Simulation summary

BeCl$_2$ in Ibam, orthorhombic, same cell size and shape as BeBr$_2$ by MACE-MPA-0+D3(BJ) (machine-learned potential) (remark: without LO-TO splitting) → ω$_{max}$(Γ) 678 cm⁻¹
ZrN in Fm$\bar{3}$m, cubic, same cell size and shape as TiN by PBE (remark: without LO-TO splitting) → ω$_{max}$(Γ) 712 cm⁻¹
SnSiO4 in P63mc by SevenNet-l3i5 (machine-learned potential) (remark: without LO-TO splitting) → ω$_{max}$(Γ) 1086 cm⁻¹
LiBSe$_2$ in P3m1, trigonal, biaxial ε$_∥$ = +3%, (0001) plane by MACE-MPA-0 (machine-learned potential) (remark: without LO-TO splitting) → ω$_{max}$(Γ) 651 cm⁻¹